MnFe₈Ni₃ [Pmmm] by DFT-r2SCAN → lowest Γ-point phonon frequency excluding acoustic modes (imaginary reported as negative) 133.5 cm^-1
CaPt₂ZnSn [P4/nmm] by DFT-PBEsol → lowest Γ-point phonon frequency excluding acoustic modes (imaginary reported as negative) 43.59 cm^-1
CaAgGa₃ [I4mm] by PET-OMat-S (machine-learned potential) → lowest Γ-point phonon frequency excluding acoustic modes (imaginary reported as negative) 70.58 cm^-1
Zn₇Al [Fm3̄m] by PET-OMAD-S (machine-learned potential) → lowest Γ-point phonon frequency excluding acoustic modes (imaginary reported as negative) 75.90 cm^-1
YSc2GaC [P4/mmm] by DFT-PBEsol → lowest Γ-point phonon frequency excluding acoustic modes (imaginary reported as negative) 89.05 cm^-1
Ni₂CoGe [F4̄3m] by SevenNet-0 (machine-learned potential) → lowest Γ-point phonon frequency excluding acoustic modes (imaginary reported as negative) 153.5 cm^-1
SrBi₂Se₆ [P3̄1m] by SevenNet-0 (machine-learned potential) → lowest Γ-point phonon frequency excluding acoustic modes (imaginary reported as negative) -94.71 cm^-1
Mg3Cd2ZnS6 [P-4m2] by PET-MAD-S 1.6 (machine-learned potential) → lowest Γ-point phonon frequency excluding acoustic modes (imaginary reported as negative) 43.88 cm^-1
LiO2Cl [Cmcm] by DFT-PBEsol → lowest Γ-point phonon frequency excluding acoustic modes (imaginary reported as negative) 52.56 cm^-1, mean high-frequency relative permittivity 2.751, orientationally averaged refractive index in the long-wavelength limit 1.659
Hg₂SiS₄ [I4̄2m] by SG4 → lowest Γ-point phonon frequency excluding acoustic modes (imaginary reported as negative) 30.73 cm^-1
PtAs [P6₃/mmc] by DFT-HSE06 → lowest Γ-point phonon frequency excluding acoustic modes (imaginary reported as negative) 30.82 cm^-1
GaVO₄ [Pnc2] by DFT-PBEsol → lowest Γ-point phonon frequency excluding acoustic modes (imaginary reported as negative) 137.9 cm^-1, mean high-frequency relative permittivity 7.051, orientationally averaged refractive index in the long-wavelength limit 2.655
B₂Al₅As₄Sb₃ [R3m] by PET-OMat-S (machine-learned potential) → lowest Γ-point phonon frequency excluding acoustic modes (imaginary reported as negative) 35.96 cm^-1
BaRh₃Cu₂ [P6/mmm] by DFT-HSE06 → lowest Γ-point phonon frequency excluding acoustic modes (imaginary reported as negative) 67.49 cm^-1
UPtAs₂ [P4/nmm] by PET-OMat-S (machine-learned potential) → lowest Γ-point phonon frequency excluding acoustic modes (imaginary reported as negative) 48.94 cm^-1
InScPt₂Ga₂ [P3̄m1] by PET-MAD-S 1.6 (machine-learned potential) → lowest Γ-point phonon frequency excluding acoustic modes (imaginary reported as negative) 31.91 cm^-1
ZrNbPt₁₂Sb₂ [I4/mmm] by DFT-PBEsol → lowest Γ-point phonon frequency excluding acoustic modes (imaginary reported as negative) 51.52 cm^-1
C₉H₁₁NO₃ [P1] by r²SCAN+D3(BJ) → lowest Γ-point phonon frequency excluding acoustic modes (imaginary reported as negative) 75.40 cm^-1
Ge7Si [P-4m2], +1% uniaxial strain along [100] by Tersoff (force field) → lowest Γ-point phonon frequency excluding acoustic modes (imaginary reported as negative) 99.57 cm^-1
Ti₂CoAl₄ [Cm] by PET-OMat-S (machine-learned potential) → lowest Γ-point phonon frequency excluding acoustic modes (imaginary reported as negative) 88.13 cm^-1
Cu₃GaTe₄ [I4̄2m] by PET-OMat-S (machine-learned potential) → lowest Γ-point phonon frequency excluding acoustic modes (imaginary reported as negative) 53.17 cm^-1
CaPb₂Te₃ [I4/mmm] by SevenNet-l3i5 (machine-learned potential) → lowest Γ-point phonon frequency excluding acoustic modes (imaginary reported as negative) 26.01 cm^-1
ZrSi₄C₅ [R3m] by MACE-MPA-0 (machine-learned potential) → lowest Γ-point phonon frequency excluding acoustic modes (imaginary reported as negative) 51.13 cm^-1
SrRh2SiGe [P4/nmm] by DFT-HSE06 → lowest Γ-point phonon frequency excluding acoustic modes (imaginary reported as negative) 77.63 cm^-1